Calculated properties

Formula  Case  Functional  Remark  Result
bare Al(111)  ordered monolayer of the phosphonic acid C12H24F3O3P (R-PO(OH)2 → RPO3H* + ½ H2, R = 12,12,12-trifluorododecyl), 3.63 molecules per nm², 1 per cell  BEEF-vdW on rev-vdW-DF2 geometries  not checked against measurements; a thicker slab binds a little more weakly  ΔE$_{rxn}$ per molecule (vs uncoated surface + gas, negative if favourable) -3.05 eV
bare β-Mo2N(001)  ordered monolayer of the amine C6H7N (R-NH2 → RNH2*, R = phenyl), 3.69 molecules per nm², 2 per cell  rev-vdW-DF2  not checked against measurements; r2SCAN+rVV10's magnetism here may be an artefact; the uncoated surface has a lower, rebuilt form; a ring has leant over, and binds through its carbons  ΔE$_{rxn}$ per molecule (vs uncoated surface + gas, negative if favourable) -1.62 eV; reaction energy per unit area relative to the uncoated surface and gas-phase molecules (negative = favorable) -6.0 eV/nm²